| formula | space group | case | functional | remark | result | experiment |
|---|---|---|---|---|---|---|
| NaAuSe₂ | P2₁/c | (010) surface plane, 12.5 Å film | PBEsol | - | E_vac − E_CBM 4.52 eV | - |
| PtCuAl₄ | C2/m | - | r2SCAN | - | length of lattice vector a 7.100 Å; b-axis lattice constant 4.099 Å; cell length c 13.78 Å | - |
| In₂HfO₅ | - | film, in (001) orientation,, about 11 Å thick (on the ordered crystal's own axes), with Ga for the outermost In | PBEsol | - | computed minimum direct energy gap 2.232 eV | - |
| Sc2Ir | Fd-3m | Co substituting for Ir, 1 in 8 | TM | - | density of states within about 0.4 eV of the Fermi energy 0.830 states/eV per atom | - |
| Ba5Cr5O14 | P-3m1 | Mo substituting for Cr (site 3 of 3), 1 in 5 | HSE06 | not the ground state; doubtful: the run may have ended in a false, metastable or unconverged electronic or spin state | computed maximum bandgap in the neighbourhood of the Fermi energy 2.073 eV; computed energy separation between the highest filled and lowest empty states 2.073 eV; net spin magnetisation per cell 10 Bohr magnetons | - |
| In5S7 | C2/m | neutral In vacancy (site 3 of 3), 36-atom cell, S-rich | PET-OMat-S (machine-learned potential) | - | formation energy -0.54 eV | - |
| Cu₆Zn₆In | C2/m | neutral V(Zn) (site 3 of 3), 26-atom cell | rev-vdW-DF2 | - | density of states within about 0.4 eV of the Fermi energy 0.273 states/eV per atom | - |
| TiTa2Ge6 | C222 | (001) surface, 20.2 Å film | PBEsol | - | surface energy 2.15 J/m2 | - |
| SrMg₂PtGe | I4mm | (100) surface plane, 8.8 Å film | optB88-vdW | - | computed band gap E_g 0.00 eV | - |
| Sc5InN6 | Pmmm | neutral Sc vacancy (site 2 of 3), 48-atom cell | PBEsol | doubtful: the moment doesn't fit the electron count, so bands are partly filled on this k-mesh | net spin magnetisation per cell 0.616 Bohr magnetons; largest local spin magnetic moment μ_spin 0.088 Bohr magnetons | - |
| Fe4Co7Pt3 | P4mm | - | r2SCAN | - | length of lattice vector a 2.806 Å; cell length c 21.71 Å | - |
| Rb2MnF5 | P4/mmm | neutral Rb vacancy, 32-atom cell | r2SCAN+rVV10 | doubtful | net spin magnetisation per cell 0.034 Bohr magnetons; largest local spin magnetic moment μ_spin 3.180 Bohr magnetons | - |
| Y₆RhIn₂ | P6̄2m | - | r2SCAN+SOC | - | density of states within about 0.4 eV of the Fermi energy 1.236 states/eV per atom | - |
| LaPd₉In₂ | P4/mmm | Ga(In), 1 in 4 | HSE06 | - | substitutional energy 0.17 eV | - |
| Nb₃Pd₂ | I4/mmm | - | r2SCAN | - | length of lattice vector a 2.800 Å; cell length c 21.09 Å; theoretical density 9.873 g/cm3; mean NN distance 2.800 Å; minimum nearest-neighbour distance 2.800 Å | Nb0.6Pd0.4 (alloy, α-Mn type, I-43m): density 10.2 g/cm³ |
| TiAu₃Zn₂ | P4/mmm | (110) surface plane, 10.8 Å film | SCAN+rVV10 | doubtful | spin polarization around the Fermi energy 22.89 % | - |